Calculations on tetragonal Ag1 Be1 O4 P1 (I-4, No. 82) with r²SCAN yield a calculated electronic band gap of 3.18 eV.

With HSE, we obtain for monoclinic Na1 Np2 Te6 Tl3 (C2/m, No. 12) a calculated electronic band gap of 1.10 eV.

Calculations on C8H5NO6 (C2/c) with HSE yield a calculated electronic band gap of 4.50 eV.

With HSE, we obtain for orthorhombic Ba3 O1 P2 (Pbam, No. 55) a calculated electronic band gap of 1.05 eV.